Calculations on Ba2Sr3Pd [No. 71] with MS0 yield an average volume per atom of 51.9 A^3/atom.